1. Ge(001) 2×1 surface without co-adsorbates, reaction Ga(CH3)2* → GaCH3* + CH3* (decomposition of an adsorbed fragment; the group's CH3 moves to a surface Ge atom that is three or more bonds from its site, and its Ga atom bonds to a surface Ge atom that is bonded to its site) at neighbouring atoms of two dimers in one row (Ge-Ga(CH3)2 and Ge-CH3), 2.56 nm² cell: r2SCAN+rVV10 (remark: not checked against measurements; the surface rearranged as it relaxed) ΔE_rxn -0.38 eV, ΔE to the best-site product found -0.83 eV
2. scission of Si3H8* into SiH3SiH2* and SiH3* on Si-terminated TiSi2 (111) in the C54 structure, precovered with 15.4 F atoms per nm², 1.36 nm² cell: optB88-vdW//rev-vdW-DF2 (remark: the same calculation in rev-vdW-DF2 missed its lab check on clean surfaces' barriers; the layer has a lower arrangement that the search missed; the surface itself rearranges; counts from the reactant's rearranged layer; the top may be too high, as its layer is in a higher form than the reactant's; may include a further rebuilding of the surface; only an estimate, as no saddle converged; it binds differently on the clean surface) coverage-induced shift of the transition-state energy from its clean-surface value, both relative to the gas phase 2.90 eV
3. reaction NiCp2* → Ni(Cp)* + (Cp)* on Ni/Si-terminated NiSi(111) precovered with 2.6 N(CH3)2 per nm², 1.54 nm² cell: r2SCAN+rVV10//rev-vdW-DF2 (remark: the same calculation in rev-vdW-DF2 missed its lab check on clean surfaces' barriers; any barrier to entering the layer is left out; only an estimate, as no saddle converged) E_TS relative to the gas-phase reactant 0.21 eV
4. amorphous Ga-Zn oxide (Ga:Zn = 1:5), Zn atom (bonded to 4 O at 1.87 to 2.13 Å), defect-free, quenched sample 7: r2SCAN (remark: such values missed their lab check; a learned potential made the glass) zinc-67 quadrupolar coupling C_Q 25.2 MHz, η_Q 0.42
5. O_i in the interfacial region of HfO2 on Ge(001), 5.9 Å into the amorphous HfO2 from interface 1, the upper (001) face of Ge against HfO2, bonded to 3 Hf + 1 O at charge 0, bonded to 3 Hf at charge -2: HSE06 (remark: one site in one model; the defect moves or rebonds away from this site; its depth differs with its charge) net spin polarization N↑ − N↓ in charge state -2 0.00 μB, shortest bond distance from the O atom, to a neighbouring Hf, charge state -2 1.953 Å, q_IAO(O), charge state -2 -0.73 e
6. initially bare Cu(111) after adding 9.1 Cl per nm², one impact of a neutral 35 eV Ar atom, incident along the normal, on a line that passes 0.84 Å from Cl 1.6 Å above the top and 0.17 Å from Cu 0.4 Å below the top, slab at 0 K, depths below the host's highest atom, negative above it: r2SCAN molecular dynamics (remark: one trajectory, not a mean) ΔPE at 38.1 fs 13.71 eV, ΔPE at 56.4 fs 12.51 eV, ΔPE at 94.1 fs 17.26 eV, ΔPE at 138 fs 17.48 eV, ΔPE at 166.2 fs 15.03 eV, ΔPE at 207.9 fs 11.40 eV
7. MgZnO2 in Pmc21, Cd on Mg's site, an ordered alloy, in the growth that favours it most, with chemical potentials relative to the elements of -1.42 eV for Cd and -4.85 eV for Mg: r2SCAN with HSE06 band edges (remark: the host itself is unstable; the chemical potentials are unsure; not checked against measurements) formation energy (charge +1, Fermi level at VBM) -0.14 eV, formation energy (charge 0, Fermi level at VBM) 0.14 eV, defect formation energy E^f for a mid-gap Fermi level 0.14 eV
8. MgZn7Se8 in F-43m, Nb-on-Zn substitution (Nb_Zn), an ordered alloy, on the 4b site with 4 Se neighbours at a mean 2.47 Å: DD-RSH-CAM 0–0 transition energy for hole capture starting from charge state 0 2.53 eV, lattice relaxation energy for hole capture by the 0 charge state 0.39 eV, mean phonon energy of the q → q + 1 hole-capture transition with q = 0 22 meV, lower bound on the HR factor for hole capture at charge 0 17.7, classical barrier for nonradiative hole capture in charge state 0 2.96 eV, peak emission energy E_em for hole capture at charge 0 (if radiative) 2.14 eV
9. zircon (ZrSiO4), vacancy on the O sublattice (V_O), net spin 1 μB at charge +1 and 0 μB at charge 0: DD-r2SCAN (remark: one charge is never the lowest (negative U); such values missed their lab check) emission bandwidth at 0 K for electron capture by a center of charge +1 0.61 eV, free-to-bound emission linewidth at 0 K (hole capture in charge state 0) 0.63 eV
10. tetragonal (P42/nmc) phase of Hf0.5Zr0.5O2 with cation-site Sc on 3.12% of cation sites and anion-site F on 1.56% of anion sites, stress-free, one quasi-random Zr16Hf15ScO63F cell: HSE06 (remark: not checked against measurements) short lattice constant of the pseudocubic cell 5.069 Å, intermediate edge length of the pseudocubic cell 5.069 Å, longest pseudocubic lattice parameter 5.197 Å
11. adsorbate-free Si(100) with buckled Si-Si dimers in a p(2×2) arrangement, I atom (bonded to Ti, and to Si of the surface; one of 3 alike) of intact adsorbed TiI4, coverage 0.85 per nm²: r2SCAN on r2SCAN+rVV10 geometries (remark: at best metastable, as a reacted form is lower; less sure, as electrons probably drifted into a level that the hole pulls down) Bader charge on I in the core-hole state, including the charge of the hole 0.05 e, Bader electrons gained by the adsorbate upon core-hole creation (overestimates the charge transfer) 0.32
12. amorphous InGaZnO_x (In/Ga/Zn molar ratio 1/1/4), O atom (bonded to 2 Ga and 1 Zn; 3.97 Å from the defect) at an O vacancy (charge 0; the missing O was bonded to 3 Zn; nearest metals Zn at 1.6 Å, Zn at 1.7 Å, Zn at 2.1 Å, Zn at 3.0 Å and Zn at 3.0 Å): LAK on r2SCAN geometries (remark: such values missed their lab check; a learned potential made the glass) oxygen-17 quadrupolar coupling C_Q 4.01 MHz
13. α-aluminium oxide, defect pair of a C-on-O substitution and a vacancy on the O sublattice (C_O–V_O), net spin 0 μB at charge +2 and 1 μB at charge +1, in a metastable form at charge +1: r2SCAN (remark: it has rearranged away from the named sites) total mass-weighted distortion ΔQ (+2/+1) 3.03 amu^½ Å, largest atomic displacement between the +2 and +1 charge states 0.58 Å
14. a free-standing (001) film of 6 cation layers cut from monoclinic (P21/c) ZrO2, 2×1 cell, bare, doped with 1 La for Zr and 1 F for O per 54 Å² cell, dopants in the middle layers: r2SCAN+rVV10 (remark: not checked against measurements) shortest interatomic distance between La and F 2.42 Å, average change in host bond vectors far from the dopant sites 0.07 Å
15. (CH3)2NNH2 on Cl-precovered Rh(111) (6.0 Cl/nm²), 1.01 nm² cell: rev-vdW-DF2 net Bader charge of the adsorbate 0.36 e, work-function difference between the surface with and without the adsorbate -0.68 eV, largest harmonic frequency of the adsorbed species 3339 cm⁻¹
16. amorphous Ga-Zn-O with Ga:Zn = 5:1, O atom (of a hydroxyl; neighbours Ga at 1.90 Å (which has 4 O), Ga at 1.90 Å (4 O); H at 0.969 Å; 0.97 Å from the defect) at interstitial H (charge +1; as a hydroxyl; nearest metals Ga at 2.5 Å, Ga at 2.5 Å, Ga at 2.8 Å, Zn at 3.1 Å and Zn at 3.3 Å): HSE06 ΔSCF on r2SCAN geometries (remark: a learned potential made the glass; without the cell's charged background, about 0.2 eV higher per unit of positive charge) O 1s core-level shift (CLS) from the mean O binding energy in the pristine film 2.14 eV